Calculated properties

Q: What does r2SCAN meta-GGA give for a Ga atom (neighbours O at 1.86, 1.87, 1.88 and 1.89 Å; nearest metal Ga at 3.10 Å; 4.35 Å from the defect) at an O vacancy holding one H (charge 0; as H on metal; the missing O was bonded to 2 In and 1 Ga; nearest metals In at 2.0 Å, Zn at 2.2 Å, Zn at 2.6 Å, Zn at 2.7 Å and Ga at 2.9 Å) in non-crystalline InGaZnO4 formed by cooling at 270 kelvin per picosecond (remark: not checked against measurements; a learned potential made the glass; it may ionize in a larger cell; this method's Ga and In couplings were 30 to 70% too small in two measured radicals; the isotropic part lacks core polarization)?
A: The ⁶⁹Ga isotropic hyperfine coupling constant is 49.0 MHz, the ⁶⁹Ga hyperfine tensor eigenvalue closest to zero is 47.8 MHz, the ⁶⁹Ga hyperfine principal value (intermediate in magnitude) is 48.1 MHz and the principal ⁶⁹Ga HFCC (largest in magnitude) is 51.2 MHz.